{"compound": "O3 Pb1 Zr1", "space_group": "Pnma", "method": "r2SCAN", "formation energy [eV/atom]": -2.63}
{"compound": "Fe1 I2", "space_group": "C2/m", "method": "r2SCAN+U", "formation energy [eV/atom]": -0.43, "experiment": "Fe1 I2 (P-3m1): formation enthalpy = -113 kJ/mol (298 K)"}
{"compound": "F5 K2 Pd1 Rb1", "space_group": "P4/mbm", "method": "r2SCAN", "formation energy [eV/atom]": -2.50}
{"compound": "AgAlSiTe4", "space_group": "I-4", "method": "HSE06", "formation energy [eV/atom]": -0.33}
{"compound": "Co1 Mg1 Mn3 Ni3", "space_group": "Pmmm", "method": "r2SCAN", "formation energy [eV/atom]": -0.23}
{"compound": "Ga3 Sc2 Zr3", "space_group": "P6₃/mcm", "system": "spin-unpolarized", "method": "r2SCAN", "formation energy [eV/atom]": -0.58}
{"compound": "Cu1 Sc1 Sn1", "space_group": "P6₃mc", "method": "PBE", "formation energy [eV/atom]": -0.54}
{"compound": "CoPtO4", "space_group": "P21/c", "method": "r2SCAN", "formation energy [eV/atom]": -0.77}
{"compound": "cubic perovskite RbPbCl₃", "method": "r2SCAN", "formation energy [eV/atom]": -1.70}
{"compound": "B12 Be3 Mg5", "space_group": "R3̄m", "method": "PBE", "formation energy [eV/atom]": -0.04}
{"compound": "Fr4 S5 Sb2", "space_group": "P1", "method": "r2SCAN+rVV10", "formation energy [eV/atom]": -0.99}
{"compound": "Cs2MnI4", "space_group": "Pnma", "method": "r2SCAN+U+rVV10", "formation energy [eV/atom]": -1.40}
{"compound": "alpha-ZrNCl", "method": "r2SCAN+rVV10", "formation energy [eV/atom]": -2.13}
{"compound": "B2 Mo5 P1", "space_group": "I4/mcm", "method": "r2SCAN", "formation energy [eV/atom]": -0.44}
{"compound": "B2 Si2 U1", "space_group": "P4/mmm", "method": "r2SCAN", "formation energy [eV/atom]": -0.32}
{"compound": "As4 Cd2 Sr3", "space_group": "C2/m", "method": "r2SCAN+rVV10", "formation energy [eV/atom]": -1.01}